Calculated properties

Formula	Space group	Case	Method	Remark	Result
SrNiSi2	R3m	-	r2SCAN+SOC	-	DOS near EF (about ±0.4 eV) 0.319 states/eV per atom
MoWSe₄	R3m, rhombohedral	-	r2SCAN+rVV10	-	lattice parameter along the a axis 3.305 Å; c-axis lattice parameter 39.34 Å
RbO₄Br	Pnma, orthorhombic	(100) surface plane, film thickness 4.7 Å	PBEsol+D3(BJ)	-	E_vac − E_VBM 7.5 eV
RuAl2	I4/mmm	Nb substituting for Al, 1 in 18	r2SCAN	-	lattice parameter along the a axis 3.098 Å; c-axis lattice parameter 8.756 Å; average nearest-neighbor distance at the 14-coordinate dopant site 2.841 Å; relative change in volume per atom 2.102 %
Ag₂MgGeO₄	I4̄, tetragonal	(100) surface plane, film thickness 5.0 Å	HSE06	doubtful: it includes the strain energy of another functional's geometry	surface energy σ 0.8 J/m^2
AuNb₄	C2/m, monoclinic	(100) surface plane, film thickness 6.7 Å	HSEsol	-	work function 3.5 eV
ZrNbSb	Pnma	(100) surface, 7.3 Å film	optB88-vdW	-	DOS near EF (about ±0.2 eV) 0.870 states/eV per atom
Pd₄PtRh	C2/m, monoclinic	(001) surface plane, film thickness 12.6 Å	TM	-	DOS near EF (about ±0.2 eV) 2.177 states/eV per atom
Cu₄Pt₆WMo	I4/mmm, tetragonal	-	rev-vdW-DF2	doubtful: it includes the strain energy of another functional's geometry	E_f -0.2 eV/atom
GaRhSr	P4/nmm, tetragonal	(101) surface plane, film thickness 11.2 Å	r2SCAN+SOC	-	calculated energy band gap 0.0 eV
Mn₂GdSi₂	I4/mmm, tetragonal	-	optPBE-vdW	-	DOS near EF (about ±0.4 eV) 0.657 states/eV per atom; near-EF spin polarization -6.56 %; maximum atom-resolved spin moment 6.748 μ_B
MgY2Te4	C2/m	-	HSE06	-	average volume per atom 32 Å³/atom
Sn₂ZnAg₆	Immm, orthorhombic	-	PBEsol	-	θD^el 176.2 K
CuY₂Se	Cmcm, orthorhombic	(100) surface plane, film thickness 3.9 Å	LDA	-	DOS near EF (about ±0.2 eV) 1.119 states/eV per atom
CuScSe₂	P3m1, trigonal	(112̄0) surface plane, film thickness 15.5 Å	r2SCAN+SOC	-	E_vac − E_VBM 5.0 eV
InPd₁₄Mg	P4/mmm, tetragonal	In_Pd× (site 1 of 5), 32-atom supercell	PBEsol	-	DOS near EF (about ±0.4 eV) 1.062 states/eV per atom